At the GGA-PBE level, Rh2ZnGe3 (Fmm2) shows a mean density of states in a window of roughly ±0.2 eV centred on EF of 0.467 states/eV per atom.
At the GGA-PBEsol level, MgCu2-type CaAl2 shows a mean density of states in a window of roughly ±0.2 eV centred on EF of 0.471 states/eV per atom and a melting point of 1433 K. In experiments on it, the melting point is 1353 K.
According to rev-vdW-DF2, Ge2SbGaTe5 (P3m1, no. 156) (+1.5% biaxial strain in the (0001) plane, other dimensions held) has a mean density of states in a window of roughly ±0.2 eV centred on EF of 0.285 states/eV per atom.
According to revPBE, simple cubic Si has a mean density of states in a window of roughly ±0.2 eV centred on EF of 0.435 states/eV per atom and an average Fermi velocity of 13.22 10⁵ m/s.
At the r²SCAN level, Mn2Pt3Ni3 (P4mm, no. 99) shows a mean density of states in a window of roughly ±0.2 eV centred on EF of 0.498 states/eV per atom, a spin polarization around the Fermi energy of -18.53 % and a max. atomic spin moment ms of 3.812 μB.
According to GGA-PBE, HfReS2Se2 (P-6m2, no. 187) has a mean density of states in a window of roughly ±0.2 eV centred on EF of 0.425 states/eV per atom.
At the GGA-PBEsol level, Ga2AlPSb2 (P3m1, no. 156) shows a mean density of states in a window of roughly ±0.2 eV centred on EF of 0.051 states/eV per atom.
According to DFT-LDA, rocksalt ZrN has a mean density of states in a window of roughly ±0.2 eV centred on EF of 0.324 states/eV per atom and an average Fermi velocity of 10.42 10⁵ m/s.